Computed values

The etch step (*Ge)2(*GeF)GeF + HF(g) → (*Ge)(*GeF)GeF2 + *GeH (HF breaking the Ge-Ge back bond) on F/Ge(100)-(2×1) with F-Ge-Ge-F dimers (1.28 nm² cell) was studied in RPBE//r²SCAN+rVV10 (remark: r2SCAN+rVV10 missed its lab check on barriers), where its activation barrier (from the adsorbed state) equals 1.67 eV, its transition-state energy (relative to the separated reactants) equals 1.53 eV and its reverse barrier equals 0.92 eV.
Within HSE06-D3(BJ)//r²SCAN+rVV10, the etch step H2O2(g) → H2O (near the surface, with no covalent bond to it) + O (on the site's own Si and its neighbour Si), with the surface's Si-Si parted (the first reaction of H2O2 near the Si-Si back bond of (*O)(*Si)(*SiH)SiH; O inserted in one of its back bonds) on (2×1)-reconstructed Si(100) carrying one H on every dimer atom (1.18 nm² cell) (remark: r2SCAN+rVV10 missed its lab check on barriers; another bond may react more easily) is found to have an activation barrier (from the adsorbed state) of 0.90 eV, a transition-state energy (relative to the separated reactants) of 0.59 eV, a reverse barrier of 6.24 eV and an overall barrier (largest rise from any state to a later one) of 0.90 eV.
Within HSE06-D3(BJ)//r²SCAN+rVV10, the reaction O-H* + Hf(OtBu)4 → O-Hf(OtBu)3* + tBuOH (Hf(OtBu)4 = tetrakis(tert-butoxo)hafnium) at a full inhibitor layer of trimethoxy(propyl)silane (bound by Si(nPr)(OMe)3 + H* → SiC5H13O2* + CH4O; 2.8 per nm²), less one molecule per cell, on amorphous SiO2 film surface with an areal OH density of 4.1/nm² (1.45 nm² cell) (remark: not checked against measurements; crowded by its periodic images; one patch of a glass that a learned potential made; the slab has a lower form) is found to have an activation barrier (from the adsorbed state) of 1.88 eV.
Within rev-vdW-DF2//r²SCAN+rVV10, the reaction H* + H* → H2(g) (recombinative desorption) at facing atoms of two dimer rows (Ge-H and Ge-H) on Si(001)-(2×1)-H surface (2.36 nm² cell) (remark: r2SCAN+rVV10 missed its lab check on barriers; the path was followed in a higher electronic state) is found to have an activation barrier of 1.75 eV and a reverse barrier (from the adsorbed products) of 0.18 eV.
Within ωB97M-V//r²SCAN+rVV10, the reaction O-H* + Ru(cymene)(chd) → O-Ru(cymene)(chd·H)* (Ru(cymene)(chd) = (1,3-cyclohexadiene)(p-cymene)ruthenium) on amorphous HfO2 with 6.7 OH per nm² (1.19 nm² cell) (remark: r2SCAN+rVV10 missed its lab check on barriers; a lower path may exist; one patch of a glass that a learned potential made) is found to have an activation barrier (from the adsorbed state) of 1.29 eV and a transition-state energy (relative to the separated reactants) of -0.32 eV.
The reaction NH2* + H* → NH* + H2(g) (elimination from an adsorbed fragment; the group's H leaves with the other site's H) at two neighbouring top atoms (Al-NH2 and Al-H) on otherwise H-terminated AlN(0001) (H on three top atoms in four, 1.00 nm² cell) was studied in r²SCAN+rVV10 (remark: not checked against measurements; the surface rearranged as it relaxed), where its activation barrier equals 1.38 eV and its reverse barrier (from the adsorbed products) equals 0.83 eV.
Within ωB97M-V//r²SCAN+rVV10, the reaction O-H* + Ru(EtCp)(dmpd) → O-Ru(dmpd)* + EtCpH (Ru(EtCp)(dmpd) = (2,4-dimethylpentadienyl)(ethylcyclopentadienyl)ruthenium) on amorphous Al2O3 film surface with an areal OH density of 7.2/nm² (1.11 nm² cell) (remark: r2SCAN+rVV10 missed its lab check on barriers; crowded by its periodic images; one patch of a glass that a learned potential made; the slab has a lower form) is found to have an activation barrier (from the adsorbed state) of 2.28 eV and a transition-state energy (relative to the separated reactants) of 0.94 eV.
Within r²SCAN+rVV10, the reaction N-H* + SiH2(NHtBu)2 → N-SiH2(NHtBu)* + tBuNH2 (first ligand exchange) on β-Si3N4(0001) with mixed NH2 (6.0 per nm²) and NH (6.0 per nm²) termination (1.50 nm² cell) (remark: this method missed its lab check on barriers) is found to have an activation barrier (from the adsorbed state) of 1.44 eV, a transition-state energy (relative to the separated reactants) of 0.75 eV, a reverse barrier (from the adsorbed products) of 1.74 eV and an overall barrier (largest rise from any state to a later one, desorption included) of 1.44 eV.
The reaction benzotriazole → C6H5N3* (with its ring open) on bare W(110) (1.13 nm² cell) was studied in optB88-vdW//r²SCAN+rVV10 (remark: r2SCAN+rVV10 missed its lab check on barriers), where its activation barrier (from the adsorbed state) equals 0.05 eV and its transition-state energy (relative to the separated reactants) equals -3.37 eV.
Within r²SCAN+rVV10, the reaction BuSH → SBu* + H* (by S-H scission; BuSH = butanethiol) on amorphous InGaZnO4 film surface with an areal OH density of 6.9/nm² (1.16 nm² cell) (remark: this method missed its lab check on barriers; a lower path may exist; one patch of a glass that a learned potential made; the slab has a lower form) is found to have an activation barrier (from the adsorbed state) of 0.54 eV and a transition-state energy (relative to the separated reactants) of -0.47 eV.
Within RPBE//r²SCAN+rVV10, the reaction CH3(g) + H* → CH4(g) (abstraction by a radical) at a surface Si atom at a step's edge on H-covered 4H-SiC(000-1) surface with steps one bilayer high (2.62 nm² cell) (remark: r2SCAN+rVV10 missed its lab check on barriers) is found to have an activation barrier (from the adsorbed state) of 0.17 eV, a transition-state energy (relative to the separated reactants) of 0.25 eV, a reverse barrier (from the adsorbed products) of 1.16 eV and an overall barrier (largest rise from any state to a later one, desorption included) of 0.25 eV.
Within r²SCAN+rVV10, the etch step *NH + HBr(g) → Br (on 1 Ti) + *NH-H (HBr splitting its H-Br bond; once the site has reacted with 1 HBr) on clean TiN(100) (1.16 nm² cell) (remark: not checked against measurements) is found to have an activation barrier (from the adsorbed state) of 0.57 eV, a transition-state energy (relative to the separated reactants) of -0.18 eV and a reverse barrier of 0.49 eV.
The etch step HBr(g) → Br (on 3 Cu) + H (on 3 Cu) (HBr breaking its H-Br bond) on clean Cu(111) (0.88 nm² cell) was studied in r²SCAN+rVV10 (remark: not checked against measurements; the saddle covers only part of the step), where its activation barrier (from an intermediate) equals 0.15 eV, its transition-state energy (relative to the separated reactants) equals -1.85 eV, its reverse barrier equals 0.14 eV and its overall barrier (largest rise from any state to a later one) equals 0.15 eV.